With DFT-r2SCAN, we obtain for the Mn-Au compound Mn$_2$Au$_3$ in I4/mmm, no. 139 a formation enthalpy of -0.33 eV per atom. With r2SCAN+rVV10, we obtain for Rh$_2$Sb (rhodium antimonide) in Fm$\bar{3}$m, no. 225 a ρ of 10.18 g cm⁻³, a formation energy with respect to competing phases of 25 meV atom⁻¹, a cohesive energy of 5.13 eV per atom and a total DOS at the Fermi energy of 0.40 per eV per atom. Calculations on Lu$_4$In$_2$O (lutetium indium oxide) in I4/mmm, no. 139 with DFT-r2SCAN yield a rigidity modulus of 48.8 GPa and an E-modulus of 121 GPa. With DFT-HSE06, we obtain for TiSeS$_2$ in P2$_1$/m, no. 11 a computed minimum vertical gap between the valence and conduction bands of 1.11 eV, a ρ of 3.74 g cm⁻³ and a formation energy with respect to competing phases of 54 meV atom⁻¹. Calculations on LiCoF$_4$ (lithium cobalt fluoride) in P2$_1$/c, no. 14 with DFT-PBE yield a magnetic moment of 0.00 μB/atom. With r2SCAN+rVV10, we obtain for LiC$_3$I in P3, no. 143 a formation enthalpy of -0.51 eV per atom. With DFT-r2SCAN, we obtain for CsLuZnS$_3$ (cesium lutetium zinc sulfide) in Cmcm, no. 63 a ρ of 4.90 g cm⁻³, a formation energy with respect to competing phases of -31 meV atom⁻¹ and a cohesive energy of 4.31 eV per atom. Calculations on La$_2$Th$_3$P$_5$ (lanthanum thorium phosphide) in I4/mmm, no. 139 with DFT-r2SCAN yield a magnetic moment of 0.00 μB/atom. With DFT-r2SCAN, we obtain for Li$_3$BeF$_5$ (lithium beryllium fluoride) in P$\bar{4}$2$_1$m, no. 113 a formation enthalpy of -3.27 eV per atom. With r2SCAN linear response, mean field, we obtain for BaSrTc2O6 in Fm-3m (transition: Néel) a Néel temperature in the mean-field approximation (linear response) of 1192 K. Calculations on CuPt-ordered Ga2AsP in R3m with HSEsol yield a formation enthalpy of -0.47 eV per atom. Calculations on EuGd$_2$O$_4$ (europium gadolinium oxide) in Cmcm, no. 63 with DFT-PBE yield a ρ of 8.16 g cm⁻³, a formation energy with respect to competing phases of 54 meV atom⁻¹, a cohesive energy of 6.33 eV per atom and a total DOS at the Fermi energy of 0.31 per eV per atom. With DFT-r2SCAN, we obtain for MgZn$_2$P$_2$ (magnesium zinc phosphide) in P$\bar{3}$m1, no. 164 a magnetic moment of 0.00 μB/atom. Calculations on elpasolite K2NaScF6 in Fm-3m with DFT-r2SCAN yield a ρ of 2.88 g cm⁻³, a formation energy with respect to competing phases of -27 meV atom⁻¹ and a cohesive energy of 4.79 eV per atom. Calculations on Ca2C3 in C2/m with r2SCAN+rVV10 yield a cell volume per atom of 14.4 Å^3/atom. With DFT-r2SCAN, we obtain for TiHgB (titanium mercury boride) in P6$_3$/mmc, no. 194 a bulk modulus B of 132 GPa. With r2SCAN+rVV10, we obtain for Zr$_3$N$_3$SCl in R$\bar{3}$m, no. 166 a cell volume per atom of 15.5 Å^3/atom. With HSE06+D3, we obtain for Cu3BI6 in P1 a cell volume per atom of 28.2 Å^3/atom. With PBEsol+U+V (U and V by linear response), we obtain for Cs$_2$CoMn$_2$S$_4$ (cesium cobalt manganese sulfide) in I$\bar{4}$2d, no. 122 (element: Mn) a maximum atomic moment m$_{max}$ within PBEsol+U+V of 4.31 Bohr magnetons. With r2SCAN+U, we obtain for LiMnFeCl6 in C2 a magnetic moment of 0.00 μB/atom. Calculations on Rb$_2$C$_2$O$_4$ in Pbam, no. 55 with r2SCAN+rVV10 yield a rigidity modulus of 11 GPa and an E-modulus of 29 GPa. Calculations on MnCr3S6 in R3 with DFT-r2SCAN yield a computed band gap E$_g$ of 0.00 eV. Calculations on C5H2N2Cl6 in C2 with r2SCAN+D4 yield a formation enthalpy of -0.14 eV per atom. Calculations on U$_3$N$_2$Po$_2$ in I4/mmm, no. 139 with DFT-PBE yield a ρ of 12.13 g cm⁻³, a cohesive energy of 5.76 eV per atom and a total DOS at the Fermi energy of 1.68 per eV per atom.